Computed values

Crystal, Case, Functional, Remark, Result
the reaction CCHCHCHCC* → CCCHCHCC* + H* on Mo(321), -, harmonic transition-state theory on optB88-vdW//rev-vdW-DF2, the same calculation in rev-vdW-DF2 missed its lab check on barriers, "log10 of the forward rate constant in s⁻¹ (200 °C) 4.4; log10 of the forward rate constant in s⁻¹ (300 °C) 5.9; log10 of the forward rate constant in s⁻¹ (400 °C) 7.1; log10 of the backward rate constant in s⁻¹ (300 °C, per site at unit coverages) 2.9"
*AlHCl → *AlH + *Cl on Al3Ti(110) (Al-terminated), -, harmonic transition-state theory on rev-vdW-DF2, this method missed its lab check on barriers, "log10 of the forward rate constant in s⁻¹ (200 °C) 9.7; log10 of the forward rate constant in s⁻¹ (300 °C) 10.3; log10 of the forward rate constant in s⁻¹ (400 °C) 10.7; log10 of the backward rate constant in s⁻¹ (300 °C, per site at unit coverages) 12.3"
cyclo[CCCH2CH2CH(O)CH](ads) → CCH2CH2CH(O)CHC(ads) on Ru(0001), -, harmonic transition-state theory on rev-vdW-DF2, this method missed its lab check on barriers, log10 of the forward rate constant in s⁻¹ (200 °C) 9.2; log10 of the forward rate constant in s⁻¹ (300 °C) 9.8; log10 of the forward rate constant in s⁻¹ (400 °C) 10.3; log10 of the backward rate constant in s⁻¹ (300 °C) 2.0
reaction Al(CH3CH(CH2)CH3)3* → Al(CH3CH(CH2)CH3)2* + CH3CH(CH2)CH3* on Al-terminated θ-CuAl2(001) precovered with 1.6 acac per nm², "1.83 nm² cell, acac: acetylacetonate", harmonic transition-state theory on rev-vdW-DF2, "this method missed its lab check on clean surfaces' barriers; only an estimate, as no saddle converged; may be too fast, as any rise to the separated fragments isn't counted", "log10 of the forward rate constant in s⁻¹ (200 °C) 9.0; log10 of the forward rate constant in s⁻¹ (300 °C) 9.6; log10 of the forward rate constant in s⁻¹ (400 °C) 10.1; log10 of the reaction probability per collision from the gas (300 °C, if the layer doesn't block it) -3.0"
"H transfer to the surface, SiH3OC(CF3)(CHC(CF3)(O))* → SiH2OC(CF3)(CHC(CF3)(O))* + H*, on Rh(211)", -, harmonic transition-state theory on optB88-vdW//rev-vdW-DF2, the same calculation in rev-vdW-DF2 missed its lab check on barriers; a much lower path may exist; it probably has a faster way to split; no saddle was found on the path; further bonds break past the saddle, "log10 of the forward rate constant in s⁻¹ (200 °C) -7.0; log10 of the forward rate constant in s⁻¹ (300 °C) -3.1; log10 of the forward rate constant in s⁻¹ (400 °C) -0.4; log10 of the backward rate constant in s⁻¹ (300 °C, per site at unit coverages) -12.9; log10 of the reaction probability per collision from the gas (300 °C) -0.5"
decomposition TiI* ⟶ Ti* + I* over N/Ti-terminated TiN(100), -, harmonic transition-state theory on r²SCAN+rVV10//rev-vdW-DF2, the same calculation in rev-vdW-DF2 missed its lab check on barriers, "log10 of the forward rate constant in s⁻¹ (200 °C) 0.0; log10 of the forward rate constant in s⁻¹ (300 °C) 2.1; log10 of the forward rate constant in s⁻¹ (400 °C) 3.5; log10 of the backward rate constant in s⁻¹ (300 °C, per site at unit coverages) 12.7"
surface reaction BH_ad → B_ad + H_ad on Ir(211) in the presence of 14.6 preadsorbed F per nm², slab cell with a surface area of 1.09 nm², harmonic transition-state theory on rev-vdW-DF2, "this method missed its lab check on clean surfaces' barriers; the layer rearranges into a higher form than its reference, and a lower one may exist; the layer has a lower arrangement that the search missed; the layer rearranges into a lower form than its reference", log10 of the forward rate constant in s⁻¹ (200 °C) 2.0; log10 of the forward rate constant in s⁻¹ (300 °C) 3.9; log10 of the forward rate constant in s⁻¹ (400 °C) 5.3
scission of SiH2I2* into SiHI2* and H* on the (011) face of IrSi terminated by Si (axes b < a < c), -, harmonic transition-state theory on r²SCAN+rVV10//rev-vdW-DF2, the same calculation in rev-vdW-DF2 missed its lab check on barriers; it probably has a faster way to split, "log10 of the forward rate constant in s⁻¹ (200 °C) 12.3; log10 of the forward rate constant in s⁻¹ (300 °C) 12.3; log10 of the forward rate constant in s⁻¹ (400 °C) 12.3; log10 of the backward rate constant in s⁻¹ (300 °C, per site at unit coverages) -5.3; log10 of the reaction probability per collision from the gas (300 °C) 0.0"
reaction MoH(Cp)* → MoH* + (Cp)* on Si-terminated hexagonal MoSi2(10-11), -, harmonic transition-state theory on RPBE//rev-vdW-DF2, the saddle has no imaginary mode on a rigid slab, "log10 of the forward rate constant in s⁻¹ (200 °C) -15.1; log10 of the forward rate constant in s⁻¹ (300 °C) -10.2; log10 of the forward rate constant in s⁻¹ (400 °C) -6.7; log10 of the backward rate constant in s⁻¹ (300 °C, per site at unit coverages) 9.3"
formation of PH* and H* from PH2* on the Mo/N-terminated β-Mo2N(001) slab, -, harmonic transition-state theory on r²SCAN+rVV10//rev-vdW-DF2, the same calculation in rev-vdW-DF2 missed its lab check on barriers; the saddle is mainly another motion than the bond's breaking, log10 of the forward rate constant in s⁻¹ (200 °C) 12.7; log10 of the forward rate constant in s⁻¹ (300 °C) 12.7; log10 of the forward rate constant in s⁻¹ (400 °C) 12.7
decomposition of CH3CH2CH2* into CH3CH2CH* and H* over Si/Ti-terminated TiSi2(131) in the C54 phase (lattice constants ordered a < b < c), -, harmonic transition-state theory on rev-vdW-DF2, this method missed its lab check on barriers, "log10 of the forward rate constant in s⁻¹ (200 °C) 6.6; log10 of the forward rate constant in s⁻¹ (300 °C) 7.7; log10 of the forward rate constant in s⁻¹ (400 °C) 8.5; log10 of the backward rate constant in s⁻¹ (300 °C, per site at unit coverages) 5.5"
reaction cyclo[CH(Si)CHCHCHCH]* → (Cp)* + Si* on Si-terminated Mo3Si(110), -, harmonic transition-state theory on r²SCAN+rVV10//rev-vdW-DF2, the same calculation in rev-vdW-DF2 missed its lab check on barriers, "log10 of the forward rate constant in s⁻¹ (200 °C) 9.8; log10 of the forward rate constant in s⁻¹ (300 °C) 10.3; log10 of the forward rate constant in s⁻¹ (400 °C) 10.6; log10 of the backward rate constant in s⁻¹ (300 °C, per site at unit coverages) 7.2"
C2H5* + O* -> C2H4* + OH* on W (110), -, harmonic transition-state theory on r²SCAN+rVV10//rev-vdW-DF2, the same calculation in rev-vdW-DF2 missed its lab check on barriers, "log10 of the forward rate constant in s⁻¹ (200 °C, per site at unit coverages) 0.1; log10 of the forward rate constant in s⁻¹ (300 °C, per site at unit coverages) 2.4; log10 of the forward rate constant in s⁻¹ (400 °C, per site at unit coverages) 4.0; log10 of the backward rate constant in s⁻¹ (300 °C, per site at unit coverages) 7.6"
acetylacetonate release SiCl3OC(CH3)(CHC(CH3)(O))* → acac* + SiCl3* on mixed Ni/Si-terminated NiSi(111), acac: acetylacetonate, harmonic transition-state theory on RPBE//rev-vdW-DF2, "a lower, chelated state may have been missed; only an estimate, as no saddle converged", log10 of the forward rate constant in s⁻¹ (200 °C) -1.4; log10 of the forward rate constant in s⁻¹ (300 °C) 1.1; log10 of the forward rate constant in s⁻¹ (400 °C) 2.8
reaction Ta(N(CH3)2)2* → Ta(N(CH3)2)* + N(CH3)2* on Al-terminated Al3Ta(110), -, harmonic transition-state theory on rev-vdW-DF2, this method missed its lab check on barriers, "log10 of the forward rate constant in s⁻¹ (200 °C) 2.1; log10 of the forward rate constant in s⁻¹ (300 °C) 4.1; log10 of the forward rate constant in s⁻¹ (400 °C) 5.6; log10 of the backward rate constant in s⁻¹ (300 °C, per site at unit coverages) 6.7"
the reaction Ta(N(CH3)2)3(NH3)* → Ta(N(CH3)2)3(NH2)* + H* on N-terminated ε-TaN(10-11), -, harmonic transition-state theory on rev-vdW-DF2, this method missed its lab check on barriers, "log10 of the forward rate constant in s⁻¹ (200 °C) 9.7; log10 of the forward rate constant in s⁻¹ (300 °C) 10.3; log10 of the forward rate constant in s⁻¹ (400 °C) 10.7; log10 of the backward rate constant in s⁻¹ (300 °C, per site at unit coverages) -4.9"